Simulation summary

## InZnBr3 [P1], Au replacing Zn (Au_Zn) (site 1 of 2), substituted fraction x = 1/6
DFT-r2SCAN results
remark: doubtful: it includes the strain energy of another functional's geometry
ΔE_sub: 2.59 eV

## TiSi2 [P3212], Li replacing Si (Li_Si), substituted fraction x = 1/18
DFT-HSE06 results
ΔE_sub: 1.83 eV

## PtTe [R-3m], Al replacing Pt (Al_Pt), substituted fraction x = 1/14
PET-OMAD-S (machine-learned potential) results
remark: doubtful: it includes the strain energy of another functional's geometry
ΔE_sub: -0.05 eV

## Zr5AlSb3 [P63/mcm], Hg replacing Al (Hg_Al), substituted fraction x = 1/4
MACE-MPA-0 (machine-learned potential) results
ΔE_sub: 0.84 eV